With r2SCAN+rVV10, we obtain for C12H18N4 (P21/c) an electron effective mass of 5.20 m_e. With DFT-r2SCAN, we obtain for intermetallic Ho$_2$Ni$_2$Sn (P4/mbm, tetragonal) a colour CIELAB (L*) of 78, a colour CIELAB (a*) of 2, a colour CIELAB (b*) of 2 and a colour CIELAB (C*) of 3.